[TM] LuHfTaO6 (P42nm): hole effective mass (harmonic mean over directions) = 2.875 m₀